Computed values

r2SCAN predicts that one impact of a neutral 25 eV He atom on bare W(100) (incident along the normal, on a line that passes 1.87 Å from W at the top and 1.94 Å from W at the top, slab at 0 K, at the moment of the greatest force on the projectile) (remark: not checked against measurements; one trajectory, not a mean) has a potential energy with respect to the substrate at rest and the projectile at infinite separation of 23.27 eV.
r2SCAN+rVV10 predicts that a VN(110)/Pca2_1-Hf0.5Zr0.5O2(001)/VN(110) heterostructure under short-circuit boundary conditions (8 cation planes thick, ordered alloy, rock-salt VN strained to fit the film, single domain, polarization counted from cubic fluorite, at the interface that the polarization points toward) (remark: not checked against measurements; the electrode is strained by up to 6.4%; an electrode reconstructed; an interface reacted; the film reconstructed here) has a number of contacts per unit area between film O and electrode V atoms of 12.6 per nm², a closest O(film)···V(electrode) contact of 2.00 Å, an average O–V contact length (O in the film, V in the electrode) of 2.11 Å, a number of contacts per unit area between film Hf and electrode N atoms of 5.0 per nm², a shortest distance from a film hafnium atom to an electrode nitrogen atom of 2.15 Å and an average Hf–N contact length (Hf in the film, N in the electrode) of 2.23 Å.
transition-state theory on rev-vdW-DF2//r2SCAN+rVV10 gives tetrakis(dimethylamido)molybdenum adsorbed on a full inhibitor layer of acetylacetone (enol) (bound by Hacac + OH* → C5H7O2* + H2O; 3.6 per nm²) on amorphous Al2O3 with 7.2 OH per 100 Å² of surface (lateral cell area 1.11 nm², under 10 Pa of gas) (remark: not checked against measurements; one patch of a glass that a learned potential made; the slab has a lower form; with estimated vibrations) a log10 of the equilibrium site occupancy (fraction of sites) by the intact molecule at 250 °C, neglecting reactions of -10.0.
HISS predicts that Rh on Si's site in β-Si3N4 [P63/m] (net spin 1 μB at charge 0 and 2 μB at charge -1) (remark: the carrier changes its orbital on the way; from an extrapolated curve; such barriers missed their lab check, and real ones can be far lower) has a classical hole capture barrier at charge -1 from the configuration coordinate diagram of 0.82 eV.
r2SCAN+rVV10//rev-vdW-DF2 predicts that the reaction Rh(CH3C(O)CHC(CH2)O)(acac)* → Rh(acac)* + CH3C(O)CHC(CH2)O* on Si-terminated MnP-type RhSi(011) (axes b < a < c) (acac: acetylacetonate) (remark: this method puts whole depositions too far uphill) has a reaction energy for separately adsorbed reactants and products of -1.48 eV.
HSE06 predicts that Pd_Pt defect in a free-standing 1T-PtSe2 monolayer (remark: a hybrid suits the metal reservoir poorly; not checked against measurements) has a formation energy when neutral (from fcc Pd and fcc Pt) of 0.63 eV.
HSE06 predicts that a Si vacancy near the interface of SiO2 on 4H-SiC(11-20) (0.7 Å into the 4H-SiC from interface 2, at a site bonded to 3 C + 1 O, Fermi level at the VBM of 4H-SiC, against Si) (remark: one site in one model; the defect moves or rebonds away from this site; includes a wider rearrangement of the stack; not converged with the cell's size; not checked against measurements) has a defect formation energy E_f for q = +2 of 0.38 eV.
HSE06 predicts that Sr-doped tetragonal (P42/nmc) ZrO2 with Sr on 6.25% of cation sites and compensating vacancies on 3.12% of O sites (fully relaxed Zr30Sr2O62 supercell, one special quasi-random structure) (remark: not checked against measurements) has a ⟨ε_∞⟩ of 4.62.
B2GP-PLYP-D3(BJ)//ωB97X-D3(BJ) predicts that the gas-phase EI fragmentation SnF2Br2 + e⁻ → [SnF2Br]⁺ + Br + 2e⁻ (remark: not checked against measurements) has a reaction threshold energy from thermochemistry at 0 K of 12.29 eV.
RPBE + a Boltzmann size-effect model predicts that Cu3Al [Pmmn] (orientation-averaged, single crystal, totally diffuse boundaries (p = 0), setting with a < b) (remark: not checked against measurements; its bulk resistivity comes from a calculation that missed its lab check) has a ρ_film (5 nm, 295 K) of 12.4 uOhm cm, a ρ_film (10 nm, 295 K) of 8.93 uOhm cm, a ρ_film (20 nm, 295 K) of 7.00 uOhm cm and a ρ_film (50 nm, 295 K) of 5.78 uOhm cm.
RPBE//r2SCAN+rVV10 gives initially clean rutile TiO2(110) with 5.2 adsorbed HCl molecules per nm² (1.15 nm² supercell) (remark: a rebuilt layer, which a real surface needn't reach; sensitive to the slab's thickness) a vacuum potential energy step change from the unmodified surface, relative to the deep-slab potential of 0.53 eV.
PBEsol ΔSCF on r2SCAN+rVV10 geometries predicts that a surface O atom (bonded to H and Hf, and to Zn of the adsorbate; accepting an H bond from O; level with the adsorbate-free surface's top heavy atom) beside intact adsorbed ZnEt2 on surface-hydroxylated m-HfO2(-111) (2.3 OH_t and 2.3 OH_br per nm²) (θ = 0.76 nm⁻²) (remark: its lab check passed, but had no case like this) has a binding energy E_b of the oxygen 1s level with respect to the vacuum level of the surface without adsorbates (calibrated to one measured line) of 536.62 eV and a ΔE_B(O 1s) relative to the substrate line of 1.27 eV.
r2SCAN+rVV10 gives P21/c Hf0.5Zr0.5O2 with 3.12% of the cations replaced by Si (fully relaxed Zr16Hf15SiO64 supercell, one special quasi-random structure) an effective coordination number of Si of 4.9, a mean interatomic distance from Si to its bonded neighbors of 1.786 Å, an effective coordination number of Hf of 6.7, a mean interatomic distance from Hf to its bonded neighbors of 2.124 Å, an effective coordination number of Zr of 6.6 and a mean interatomic distance from Zr to its bonded neighbors of 2.131 Å.
a collision-limit estimate on ωB97M(2)//PBE0-D3(BJ) gives the gas-phase reaction S(OtBu)2 → S(OtBu) + OtBu (remark: not checked against measurements) an upper limit of log10 k∞ (k∞ in s⁻¹) at 200 °C of -9.9, an upper limit of log10 k∞ (k∞ in s⁻¹) at 300 °C of -4.5 and an upper limit of log10 k∞ (k∞ in s⁻¹) at 400 °C of -0.8.
ωB97X-D3(BJ) predicts that gaseous W(CO)5 (name: pentacarbonyltungsten) has a shortest W–C bond length (central atom to ligand) of 1.943 Å, a longest centre–ligand distance r_max(W–C) of 2.059 Å, a smallest angle subtended at tungsten by two bonded carbon atoms of 89 ° and a max. bond angle C-W-C of 178 °.
ωB97M-V//ωB97X-D3(BJ) gives the product complex of the gas-phase abstraction RhF6 + H → RhF5 + HF (triplet) (remark: not checked against measurements) a relative enthalpy at 298 K (vs. separated reactants) of -489.2 kJ/mol.
ωB97X-D3(BJ) predicts that gaseous FCN (name: cyanogen fluoride) has a vibrational zero-point energy of 0.283 eV.
ωB97X-D3(BJ) predicts that gaseous NbCl5(PH3)⁻ (doublet, anion of: pentachloro(phosphine)niobium) has a shortest Nb–Cl bond length (central atom to ligand) of 2.352 Å, a longest centre–ligand distance r_max(Nb–Cl) of 2.414 Å, an internuclear separation R(Nb–P) of 2.608 Å, a smallest angle subtended at niobium by two bonded chlorine atoms of 89 °, a max. bond angle Cl-Nb-Cl of 174 ° and a smallest Cl–Nb–P bond angle of 74 °.
r2SCAN gives an O atom (bonded to 2 In, 1 Ga and 1 Zn; 3.16 Å from the defect) at an O vacancy holding one H (charge -1; as H on metal; the missing O was bonded to 2 In and 1 Zn; nearest metals Zn at 1.8 Å, In at 2.3 Å, In at 2.3 Å, Ga at 3.2 Å and Ga at 3.7 Å) in low-density amorphous structure of InGaZnO4 at 4.75 grams per cubic centimetre (remark: not checked against measurements; a learned potential made the glass; metals trap two of the electrons, and in HSE06 such forms are almost never as stable as charge +1; without the cell's charged background, about 0.2 eV higher per unit of positive charge; with the core hole its sign may differ) a ΔE_B(O 1s, initial state) with respect to the pristine-film O average of 0.21 eV and an initial-state chemical shift of the O 1s XPS binding energy from the same atom's defect-free value of -0.06 eV.
ωB97M-V with measured sublimation enthalpies predicts that the reaction Rh(Me-amd)(CO)2(g) + 5/2 O3(g) → Rh(s) + 2 HCN(g) + 3 CO(g) + 5/2 O2(g) + CH4(g) + 3/2 H2O(g) (Me-amd: N,N'-dimethylacetamidinate) (remark: this method missed its lab check) has a ΔH_rxn(298 K) of -7.78 eV.
PBEsol gives F migration by the interstitial mechanism in zinc-blende GaP [F-43m] (path: the lowest for long-range travel, charge -1) (remark: not checked against measurements) a lowest principal value of the migration dipole tensor, P_saddle − ⟨P_ground⟩ with the ground state averaged over its orientations (positive when it dilates the lattice) of -6.0 eV, a ΔP_2 (ΔP_1 ≤ ΔP_2 ≤ ΔP_3), principal values of the saddle-point elastic dipole minus the orientation-averaged ground-state dipole, positive = expansive of 3.3 eV and a max. principal value of the migration dipole tensor, transition state minus orientational average of the ground state (> 0 for expansion) of 3.3 eV.
RPBE//rev-vdW-DF2 predicts that the reaction CpH* → (Cp)* + H* on Si-terminated ZrSi2(021) (axes c < a < b) (remark: not checked against measurements) has a reaction energy for separately adsorbed reactants and products of -0.11 eV.
DLPNO-CCSD(T)/CBS//B3LYP-D4 plus ωB97M-V/SMD solvation with no outer waters and a literature proton hydration energy predicts that H⁺ release from aqueous [AlF2(H2O)4]⁺ to form dissolved [AlF2(OH)(H2O)3] (remark: the same calculation in ωB97M-V/SMD missed its lab check; the method's mean absolute error on like measurements is 4.4 log units) has an ionisation constant pKa at 25 °C of 6.4.
r2SCAN+rVV10 gives Mn-doped polar orthorhombic Hf0.5Zr0.5O2 (Pca2₁) with Mn on 3.12% of cation sites and charge-compensating vacancies on 1.56% of O sites (fully relaxed Zr16Hf15MnO63 supercell, one special quasi-random structure) an average QTAIM atomic charge of Mn of 1.50 e, an average QTAIM atomic charge of Hf of 2.73 e, an average QTAIM atomic charge of Zr of 2.69 e and an average QTAIM atomic charge of O of -1.36 e.
B2GP-PLYP-D3(BJ)//ωB97X-D3(BJ) predicts that the gas-phase dissociative ionization e⁻ + HfCpBr → HfCp + Br⁺ + 2 e⁻ (remark: not checked against measurements; a ground state's spin is unsure; spin-contaminated) has a reaction threshold energy from thermochemistry at 0 K of 16.55 eV.
r2SCAN+rVV10 predicts that one N2 molecule in silicon oxycarbide (amorphous, 9 at% C, 0 at% H, model formula Si42C10O64) (most stable site in a single supercell, center 3.45 Å from the nearest unperturbed host atom, shortest guest–host distance d(N–O) = 3.27 Å, static) (remark: the glass is a bond-switching model; for the intact gas, which may also react with the glass) has a net charge of the molecule from Bader analysis of 0.00 e, a bond distance within the molecule of 1.112 Å, a Δr_max of the host atoms of 0.01 Å and a deformation energy of the glass of 0.00 eV.
HSE06-D3(BJ)//r2SCAN+rVV10 gives the reaction GeH4(g) → GeH3* + H* (dissociative adsorption) at two neighbouring rebonded atoms at a step's foot (bare Si and bare Si) on Si(001)-(2×1) with SB steps having rebonded edges and H passivation away from the reaction site (4.73 nm² supercell) (remark: not checked against measurements; other bonds change too; the product isn't quite the equation's) a reaction energy ΔE, separated reactants → product of -1.36 eV.
PBE0-D3(BJ)//ωB97X-D3(BJ) gives the gas-phase dissociative electron attachment e⁻ + InF3(OMe2) → InF2(OMe2) + F⁻ (remark: not checked against measurements) a reaction threshold energy from thermochemistry at 0 K of 1.33 eV.
optB88-vdW//rev-vdW-DF2 predicts that the reaction CCCHCHCHO* + O* → CCCHCCHO* + OH* on Cu(111) (remark: the same calculation in rev-vdW-DF2 missed its lab check) has an activation energy E_a (reference: reactants adsorbed separately) of 0.89 eV.
transition-state theory on r2SCAN+rVV10 gives the reaction Si-O + NH3 → Si-NH2 + H-O of one molecule with one Si-O bond in low-k organosilicate glass (SiCOH) with a 1:3 CH3:Si ratio (Si30C10O55H30 supercell) (one scissile bond of 1.63 Å selected for a low-lying transition state, with 4 O around the target Si and 2 Si around the leaving O, whose other bond is at 126° to it) (remark: not checked against measurements; the glass is a bond-switching model; may be several orders of magnitude too high; no tunnelling or back reaction) a log10 of the first-order rate constant in s⁻¹ at 25 °C for a molecule adjacent to the bond of -5.8 and a log10 per-bond rate (s⁻¹, equilibrated with 1 bar of gas, 25 °C) of -5.8.
B3LYP-D4/C-PCM with no outer waters predicts that [SbF(OH)4]2- in aqueous media (five-coordinate, distorted square pyramid, S = 0) has an antimony–fluorine bond length of 2.347 Å, a shortest bond distance r(Sb–OH) of 2.066 Å and a longest Sb–OH bond length of 2.230 Å.
HSE06 (partly with r2SCAN force constants) + T-matrix and Boltzmann transport predicts that a Pb_{Al} center in wurtzite AlN (-1 charge state, excluding phonon scattering by free carriers, isotropic average) (remark: the same calculation in r2SCAN missed its lab check on dopants that give free carriers; the defect's scattering is probably a little low) has a lattice contribution to the thermal conductivity at 300 K with 1 × 10¹⁷ defects per cm³ of 335 W/m-K, a κ_lat(300 K) at a defect concentration of 1×10¹⁸ cm⁻³ of 309 W/m-K, a lattice thermal conductivity at 300 K for a defect concentration of 1 × 10¹⁹ cm⁻³ of 228 W/m-K, a lattice thermal conductivity at 300 K for a defect concentration of 1 × 10²⁰ cm⁻³ of 91.1 W/m-K and a 300 K lattice thermal conductivity at a defect density of 1E21 cm-3 of 20.6 W/m-K.